According to BEEF-vdW, ScPtRhIn [#216] has an enthalpy of formation of -0.84 eV/atom.
According to DFT (r2SCAN), MoPtO4 [I41md] has an enthalpy of formation of -1.29 eV/atom.
At the MACE-MPA-0 (machine-learned potential) level, Rb2K3AgO2Te [#25] shows an enthalpy of formation of -1.06 eV/atom.
At the WC level, scheelite yttrium niobate shows an enthalpy of formation of -3.42 eV/atom.
According to MS-B86bl, Nb6IrAl [#200] has an enthalpy of formation of -0.35 eV/atom.
At the DFT-LDA level, Li2InAsS4 [#121] shows an enthalpy of formation of -0.68 eV/atom.
At the hybrid DFT (HSE06) level, YAu5 [#189] shows an enthalpy of formation of -0.44 eV/atom.
At the PET-OMat-S+D3(BJ) (machine-learned potential) level, ordered AlP0.2As0.6Sb0.2 [#160] shows an enthalpy of formation of -0.34 eV/atom.
At the PET-OMAD-S (machine-learned potential) level, Pb2Si3 [#166] shows an enthalpy of formation of 0.39 eV/atom.
At the MACE-MPA-0+D3(BJ) (machine-learned potential) level, Ca3Lu4O9 [#155] shows an enthalpy of formation of -3.58 eV/atom.
At the DFT (PBEsol) level, Ti3C2 [#166] shows an enthalpy of formation of -0.81 eV/atom.
At the WC level, AlSnCu [Ima2] shows an enthalpy of formation of -0.03 eV/atom.